Computed values

According to DFT (r2SCAN), Ca7CrN6 (space group Pbcn) has a Vzz at the Cr nucleus of 1.01 ×10²¹ V/m², an EFG asymmetry (Cr) of 0.97, an abs(CQ) for Cr of 3.67 MHz and a highest Cr NQR frequency of 2.10 MHz. At the r2SCAN+rVV10 level, EuAgBi (space group P63/mmc) shows a Vzz at the Eu nucleus of 1.10 ×10²¹ V/m², an EFG asymmetry (Eu) of 0.00, an abs(CQ) for Eu of 24.1 MHz, a highest Eu NQR frequency of 7.23 MHz, a Vzz at the Ag nucleus of 11.3 ×10²¹ V/m² and an EFG asymmetry (Ag) of 0.00. At the r2SCAN+rVV10 level, Ba5GaBr5 (space group C2/m) shows a Vzz at the Ga nucleus of 3.60 ×10²¹ V/m², an EFG asymmetry (Ga) of 0.48, an abs(CQ) for Ga of 14.9 MHz and a highest Ga NQR frequency of 7.73 MHz. At the r2SCAN+rVV10 level, C8H16N4O2 (space group P21/c) shows a Vzz at the O nucleus of -18.7 ×10²¹ V/m², an EFG asymmetry (O) of 0.88, an abs(CQ) for O of 11.5 MHz and a highest O NQR frequency of 3.11 MHz. According to DFT (r2SCAN), Sc2PdAl8 (space group P4/mmm) has a Vzz at the Sc nucleus of -0.11 ×10²¹ V/m², an EFG asymmetry (Sc) of 0.00, an abs(CQ) for Sc of 0.612 MHz, a highest Sc NQR frequency of 0.131 MHz, a Vzz at the Pd nucleus of 2.05 ×10²¹ V/m² and an EFG asymmetry (Pd) of 0.00. At the DFT (r2SCAN) level, RbNaGeF6 (space group P312) shows a Vzz at the Rb nucleus of -3.24 ×10²¹ V/m², an EFG asymmetry (Rb) of 0.00, an abs(CQ) for Rb of 10.5 MHz, a highest Rb NQR frequency of 5.23 MHz, a Vzz at the Na nucleus of 0.95 ×10²¹ V/m² and an EFG asymmetry (Na) of 0.00. At the DFT (r2SCAN) level, NaH2PO4·2H2O (space group P212121) shows a Vzz at the Na nucleus of 0.52 ×10²¹ V/m², an EFG asymmetry (Na) of 0.34, an abs(CQ) for Na of 1.31 MHz, a highest Na NQR frequency of 0.666 MHz, a Vzz at the P nucleus of -3.93 ×10²¹ V/m² and an EFG asymmetry (P) of 0.91. According to DFT (r2SCAN), YCo2Zn10 (space group Fmmm) has a Vzz at the Y nucleus of -5.83 ×10²¹ V/m², an EFG asymmetry (Y) of 0.14, a Vzz at the Co nucleus of 2.50 ×10²¹ V/m², an EFG asymmetry (Co) of 0.14, an abs(CQ) for Co of 25.3 MHz and a highest Co NQR frequency of 5.42 MHz. According to DFT (r2SCAN), Sc2PtGe (space group P21/m) has a Vzz at the Ge nucleus of 5.23 ×10²¹ V/m², an EFG asymmetry (Ge) of 0.63, an abs(CQ) for Ge of 24.8 MHz and a highest Ge NQR frequency of 4.00 MHz. At the r2SCAN+rVV10 level, Fr2AgI5 (space group Fmmm) shows a Vzz at the Fr nucleus of -7.54 ×10²¹ V/m², an EFG asymmetry (Fr) of 0.89, a Vzz at the Ag nucleus of -15.7 ×10²¹ V/m² and an EFG asymmetry (Ag) of 0.09. At the DFT (r2SCAN) level, CsHg2F8 (space group Immm) shows a Vzz at the Cs nucleus of 4.11 ×10²¹ V/m², an EFG asymmetry (Cs) of 0.03, an abs(CQ) for Cs of 0.341 MHz and a highest Cs NQR frequency of 0.073 MHz. At the DFT (r2SCAN) level, Y2FeRhAl4 (space group Amm2) shows a Vzz at the Fe nucleus of -2.48 ×10²¹ V/m², an EFG asymmetry (Fe) of 0.04, a Vzz at the Rh nucleus of -1.76 ×10²¹ V/m² and an EFG asymmetry (Rh) of 0.19. At the DFT (r2SCAN) level, Zr2CuN (space group Cmcm) shows a Vzz at the Cu nucleus of 3.82 ×10²¹ V/m², an EFG asymmetry (Cu) of 0.58, an abs(CQ) for Cu of 20.3 MHz, a highest Cu NQR frequency of 10.7 MHz, a Vzz at the N nucleus of -0.96 ×10²¹ V/m² and an EFG asymmetry (N) of 0.51. At the DFT (r2SCAN) level, La2AuSn (space group P21/m) shows a Vzz at the Sn nucleus of 6.28 ×10²¹ V/m² and an EFG asymmetry (Sn) of 0.98. According to DFT (r2SCAN), dicesium lithium hexacyanochromate(III) (Cs2LiCr(CN)6) (space group Fm-3m) has a Vzz at the Cs nucleus of 0.00 ×10²¹ V/m², a Vzz at the Li nucleus of 0.00 ×10²¹ V/m², a Vzz at the Cr nucleus of 0.006 ×10²¹ V/m², an EFG asymmetry (Cr) of 0.00, an abs(CQ) for Cr of 0.022 MHz and a highest Cr NQR frequency of 0.011 MHz. According to r2SCAN+rVV10, C10H16N2O8 (space group P-1) has a Vzz at the N nucleus of 2.68 ×10²¹ V/m², an EFG asymmetry (N) of 0.15, an abs(CQ) for N of 1.32 MHz and a highest N NQR frequency of 1.04 MHz. According to r2SCAN+rVV10, C16H16BClFeO3 (space group P-1) has a Vzz at the Cl nucleus of 18.3 ×10²¹ V/m², an EFG asymmetry (Cl) of 0.53, an abs(CQ) for Cl of 36.1 MHz and a highest Cl NQR frequency of 18.9 MHz. According to r2SCAN+rVV10, C13H11BF2N2O (space group P-1) has a Vzz at the B nucleus of -0.41 ×10²¹ V/m², an EFG asymmetry (B) of 0.73, an abs(CQ) for B of 0.406 MHz, a highest B NQR frequency of 0.220 MHz, a Vzz at the O nucleus of 12.8 ×10²¹ V/m² and an EFG asymmetry (O) of 0.11. At the r2SCAN+U level, NaCrGe2O6 pyroxene shows a Vzz at the Na nucleus of 1.10 ×10²¹ V/m², an EFG asymmetry (Na) of 0.34, an abs(CQ) for Na of 2.78 MHz, a highest Na NQR frequency of 1.41 MHz, a Vzz at the Cr nucleus of -0.82 ×10²¹ V/m² and an EFG asymmetry (Cr) of 0.95. According to DFT (r2SCAN), K2UTiN4 (space group P2/m) has a Vzz at the Ti nucleus of -7.58 ×10²¹ V/m², an EFG asymmetry (Ti) of 0.55, an abs(CQ) for Ti of 45.3 MHz and a highest Ti NQR frequency of 9.39 MHz. According to r2SCAN+rVV10, HgMnAl4Se8 (space group P-4) has a Vzz at the Mn nucleus of 1.76 ×10²¹ V/m², an EFG asymmetry (Mn) of 0.00, an abs(CQ) for Mn of 14.0 MHz and a highest Mn NQR frequency of 4.21 MHz. According to DFT (r2SCAN), PdPt6Ag (space group Amm2) has a Vzz at the Pd nucleus of -3.39 ×10²¹ V/m², an EFG asymmetry (Pd) of 0.87, an abs(CQ) for Pd of 54.1 MHz, a highest Pd NQR frequency of 14.6 MHz, a Vzz at the Ag nucleus of 2.65 ×10²¹ V/m² and an EFG asymmetry (Ag) of 0.04. According to DFT (r2SCAN), Y2ZrZn6 (space group P6/mmm) has a Vzz at the Zn nucleus of 6.91 ×10²¹ V/m², an EFG asymmetry (Zn) of 0.09, an abs(CQ) for Zn of 20.4 MHz and a highest Zn NQR frequency of 6.11 MHz. At the r2SCAN+rVV10 level, GaSiTe4 (space group I-4) shows a Vzz at the Ga nucleus of 1.42 ×10²¹ V/m², an EFG asymmetry (Ga) of 0.00, an abs(CQ) for Ga of 5.88 MHz, a highest Ga NQR frequency of 2.94 MHz, a Vzz at the Si nucleus of 0.40 ×10²¹ V/m² and an EFG asymmetry (Si) of 0.00.